{"formula": "bare ruthenium(0001)", "case": "full inhibitor layer of pinacolborane (bound by HBpin → BC6H12O2* + ½ H2), 1.57 nm² cell, 2.5 molecules per nm²", "xc": "r2SCAN+rVV10", "largest opening diameter [angstrom]": 1.5}